Computed values

According to PBE, an indium(110) slab (space group Fm-3m) (10.1 Å thick film) has a work function of 3.79 eV. In the lab, In (tetragonal, In type, I4/mmm) shows a work function of 4.08 eV. At the PBEsol level, a RbSmS2(11-20) slab (space group R-3m) (6.2 Å thick film) shows a work function of 3.75 eV. According to PBE, a WC-type niobium nitride(11-20) slab (space group P-6m2) (8.8 Å thick film) has a work function of 3.63 eV. Experimentally, NbN (phase not stated) has a work function of 3.92 eV. At the PBEsol level, the (010) surface of MgSi (space group P-1) (17.3 Å film) shows a work function of 3.18 eV. At the PBEsol level, an AuCuSb2(10-10) slab (space group P-3m1) (7.4 Å thick film) shows a work function of 4.35 eV. At the SCAN level, a GeC5(11-20) slab (space group P3m1) (6.9 Å thick film) shows a work function of 5.17 eV. At the PBEsol level, a LaBi2(110) slab (space group Cmce) (6.9 Å thick film) shows a work function of 3.71 eV. At the PBE level, a (001) film of Rh (about 12 Å thick) shows a work function of 5.08 eV. According to PBEsol, a (110) film of LaAu (about 10 Å thick) has a work function of 2.87 eV. At the PBE+D3(BJ) level, a sheet of W2MoReS8 (space group Pm) (layer count 1) shows a work function of 4.04 eV. At the LDA level, a sheet of hafnium ditelluride (space group P-3m1) (2 ML) shows a work function of 5.01 eV. According to PBE, a (111) film of nickel disilicide (roughly 9 Å in thickness, outermost Si sites occupied by Cu) has a work function of 4.22 eV. According to r2SCAN, an AlBSb2(11-20) slab (space group R3m) (6.0 Å thick film) has a work function of 4.11 eV. According to PBEsol, a L12 Ni3Fe(111) slab (space group Pm-3m) (8.1 Å thick film) has a work function of 5.16 eV. According to PBE, a CoAuSi2(100) slab (space group Pmn21) (10.5 Å thick film) has a work function of 4.73 eV. At the PBE level, a NiPt(11-20) slab (space group R-3m) (8.1 Å thick film) shows a work function of 4.95 eV.